formula	symmetry	case	method	remark	result
In-doped wurtzite AlN with In on 50% of cation sites	-	stress-free, one quasi-random Al24In24N48 cell, lowest unconstrained path found for polarization reversal in 48 formula units	r2SCAN	not checked against measurements	polarization switching barrier 90.6 meV per formula unit
reaction cyclo[CH<sub>2</sub>CH<sub>2</sub>CH<sub>2</sub>CH<sub>2</sub>CH]* → cyclo[CH<sub>2</sub>CH<sub>2</sub>CH<sub>2</sub>CHCH]* + H* on Al-terminated Al<sub>3</sub>Ti(110)	-	-	rev-vdW-DF2	-	length of the breaking C-H bond in the transition state 1.66 Å; transition-state imaginary-mode wavenumber with immobile slab atoms, sign dropped 813 cm^-1; net QTAIM charge on the adsorbate in the transition state -0.82 e; ZPE(TS) − ZPE(reactant state) -0.19 eV
dissociation of adsorbed CO<sub>2</sub> into adsorbed CO and O on O-precovered Ru(0001) (11.8 O atoms per nm²)	-	1.02 nm² cell	optB88-vdW//rev-vdW-DF2	the same calculation in rev-vdW-DF2 missed its lab check on clean surfaces' barriers; it binds differently on the clean surface	ΔΔE_TS (covered − clean, each vs. gas phase) 1.37 eV
clean Si(001)-2×1	-	band of the rock of CH3 bonded to Si (mixed with the twist of SiH2 bonded to C and Ge; the higher in wavenumber of 2 such; one mode per cell) at the reacting site after the step SiH3CH3(g) → SiH2CH3* + H* (at neighbouring atoms of two dimers in one row (bare Si and bare Ge)), 2.4 nm² cell	r2SCAN+rVV10	the product may have lower forms	assigned motion's contribution to the vibrational band 70 %
amorphous In-Ga-Zn oxide (In:Ga:Zn = 2:1:2)	-	In atom (bonded to 6 O; 2.97 Å from the defect) at interstitial H (charge -1; as H on metal; nearest metals In at 1.8 Å, In at 2.0 Å, In at 3.0 Å, Ga at 3.0 Å and Zn at 3.2 Å)	HSE06 on r2SCAN geometries	such values missed their lab check, which had only other elements; a learned potential made the glass; usually not the lowest form at this charge	¹¹⁵In C_Q 214 MHz
slab of hexagonal wurtzite Ga<sub>0.67</sub>Sc<sub>0.33</sub>N(0001) in contact on both sides with the (0001) surface of short-circuited titanium electrodes	-	8 cation planes thick, ordered alloy with zigzag chains of the rarer cation, hcp Ti strained to fit the film, single domain	RPBE on r2SCAN+rVV10 geometries	the same calculation in HSE06 missed its lab check; an electrode reconstructed; an interface reacted	φ<sub>Bn</sub> at the interface where P points from the electrode into the film 0.90 eV; n-type SBH (polarization into the interface) 1.44 eV; p-type SBH (polarization away from the interface) 2.29 eV; hole Schottky barrier height with polarization pointing toward the interface 1.74 eV
gaseous TaCl(OMe)	-	name: chloro(methoxo)tantalum	r2SCAN-D4//ωB97X-D3(BJ)	not checked against measurements; a ground state's spin is unsure	VIE 7.34 eV; ionization energy (adiabatic) 7.09 eV; electron affinity at the fixed neutral geometry 0.57 eV; adiabatic electron affinity (EA_a) 0.62 eV; negative-ion vertical detachment energy 0.82 eV
hydrogenated amorphous silicon carbonitride (a-SiCN:H, 39 at.% H, Si<sub>36</sub>N<sub>22</sub>C<sub>28</sub>H<sub>54</sub> cell)	-	reaction Si-N + NH3 → Si-NH2 + H-N of one molecule with one Si-N bond, at one 1.79 Å bond picked for a low product, with the attacked Si bonded to 4 N, and the leaving N to 3 Si at angles of 112° and 127° to the bond	rev-vdW-DF2 on r2SCAN+rVV10 geometries	the same calculation in r2SCAN+rVV10 missed its lab check on reaction energies; the glass is a bond-switching model	reaction energy relative to the gas-phase molecule and the pristine glass (negative = exothermic) -0.92 eV
two-atom system of uncharged Ni and Sb in free space	-	lowest electronic state found, classical scattering by the repulsive part of the potential, by centre-of-mass energy	scalar-relativistic MP2	not checked against measurements; far from CCSD(T), as second order isn't enough	transport cross section at 100 eV 4.32 Å²; transport cross section at 300 eV 2.80 Å²
dissociation of RuF(OH)⁻ into Ru(OH)⁻ and F in the gas phase	-	-	ωB97M-V//ωB97X-D3(BJ)	not checked against measurements; a ground state's spin is unsure	fragmentation energy at 0 K 5.98 eV
zinc-blende BP	F-43m	interstitial H, charge -1, no free-carrier scattering, 1e20 defects/cm³, 300 K, relaxation-time approximation	HSE06 (partly with r2SCAN force constants) + T-matrix and Boltzmann transport	the same calculation in r2SCAN missed its lab check on dopants that give free carriers; from a small supercell, whose images affect the defect strongly	frequency up to which the spectral thermal conductivity integrates to 50% of κ<sub>lat</sub> 4.1 THz; phonon mean-free-path threshold below which 50% of heat conduction occurs 1000 nm
CuAl<sub>2</sub>	I4/mcm	-	PBEsol + defect scattering theory	not checked against measurements	ρ<sub>0</sub> per at.% excess Cu (dilute limit, Cu_Al antisites) 2.32 uOhm cm; ρ<sub>0</sub> per at.% excess Al (dilute limit, Al_Cu antisites) 1.25 uOhm cm
adsorbed SiH<sub>4</sub> on a bare β-Mo<sub>2</sub>N (001) surface	-	coverage 0.69 per nm², intact	vdW-DF2	the surface is metastable, as it has a lower form; at best metastable, as a reacted form is lower in r2SCAN+rVV10	shortest Si_ads–N_surf bond distance 1.76 Å
reaction C2* → 2 C* on Si/Ti-terminated C54-TiSi2(131) (axes a < b < c)	-	-	rev-vdW-DF2	not checked against measurements; the surface itself rearranges	energy of reaction with all species adsorbed separately 0.70 eV
first transition state in the aqueous oxidation of the Si-Si bond of Si(OH)3-SiH3 (a cluster model of silicon) by H2O2 with NH3	-	3 further explicit waters, etchant at 1 mol/L, its parts already together, multistep oxidation; at this point: Si-O forms	ωB97M-V/SMD//B3LYP-D4	-	Si-Si Wiberg bond order (bond to the leaving group) 0.89; intrinsic atomic orbital partial charge on the central silicon atom 1.51 e; net atomic charge of the leaving Si from IAO population analysis 0.30 e; WBI(Si–O, forming) 0.21
second intermediate in the aqueous cleavage of the Si-N bond of SiF3-NHSiH3 (a cluster model of silicon nitride) by F⁻	-	3 further explicit waters, etchant at 1 mol/L, associative path; at this point: adduct	ωB97M-V/SMD//B3LYP-D4	-	Wiberg bond index (WBI) for the Si-N bond to the departing group 0.65; intrinsic atomic orbital partial charge on the central silicon atom 1.94 e; net atomic charge of the leaving N from IAO population analysis -1.21 e; Wiberg bond index (WBI) for the new Si-O bond 0.33